crystal & symmetry & system & functional & remark & result \\
\hline
Zn4SeS3 & P-43m & interstitial Cr, an ordered alloy, with the pure elements as reservoirs & r²SCAN with HSE06 band edges & a lower state may be missing; not checked against measurements & defect formation energy at mid-gap 1.87 eV; equilibrium charge state for a mid-gap Fermi level 1 e \\
bond scission of adsorbed COOH that gives COH* and O* on iridium (100) & - & - & rev-vdW-DF2 & - & O–C distance in the transition state, breaking bond 1.90 angstrom; modulus of the imaginary harmonic frequency of the transition structure on a rigid slab 451 cm⁻¹; net QTAIM charge on the adsorbate in the transition state -0.71 e; change in forward activation energy on including zero-point energy -0.08 eV \\
clean MgO(100) & - & ligand transfer O* + CF4 → O-CF3* + F*, which hands F to a top Mg atom (originally bonded to 5 O), 1.41 nm² supercell & r²SCAN+rVV10 & - & F-Mg distance of the newly formed bond in the product 1.82 angstrom; C-O distance of the newly formed bond in the product 1.32 angstrom \\
O-vacancy defect near the Hf0.5Zr0.5O2(100) (orthorhombic)/Al2O3 (amorphous) interface & - & o-Hf0.5Zr0.5O2, 5.9 Å from interface 1, 1×Hf + 2×Zr coordination & TASK & one site in one model; the defect moves or rebonds away from this site; the same calculation in HSE06 missed its lab check & defect charge transition energy (+2/0) above the valence band edge of orthorhombic Hf0.5Zr0.5O2 4.20 eV \\
C & Fd-3m & palladium at a substitutional site, μ_tot(q = -1) = 3 μB, μ_tot(q = -2) = 2 μB & HSE & such values missed their lab check & PL band width W(0 K) for hole capture by the -2 state 0.20 eV \\
AgCl (100) & - & reaction Ag* + Cl* + Hhfac(g) → Ag vacancy + Ag(hfac)(g) + HCl(g) at a top Ag atom (originally bonded to 4 Cl), 1.81 nm² supercell & ωB97M-V//r²SCAN+rVV10 & r2SCAN+rVV10 missed its lab check on which materials etch; the whole slab distorted, so it may not be the real surface & ΔE_rxn per atom removed (overall reaction) 3.42 eV \\
ZnO(0001) (wurtzite, hydroxylated, 5.6 bridging OH/nm²) & - & surface Zn atom (bonded to 4 O; 1.3 Å below the adsorbate-free surface's top heavy atom; one of 2 alike) beside intact adsorbed SiH2Cl2, surface coverage 0.92 nm⁻² & HSE06 ΔSCF on r²SCAN+rVV10 geometries & its lab check passed, but had no case like this; the slab has an unscreened polarization field; the slab's own field lowers the top's lines by roughly 0.2 eV against the substrate's; at best metastable, as a reacted form is lower; a bond of the surface opens & Zn 2p3/2 core-level shift with respect to the substrate line 0.43 eV \\
beta-Ga2O3 & C2/m & gallium-site molybdenum, charge +1, spin 1, on the Ga site with 6 O at a mean 2.00 Å, about C1 symmetry, nucleus: Ga with 6 O at 1.92 to 2.13 Å, 3.16 Å from the atom with the most spin & PBEsol on HSE06 geometries & - & ⁶⁹Ga quadrupole coupling constant 11.6 MHz; atomic spin population (Voronoi partitioning) 0.011 electrons \\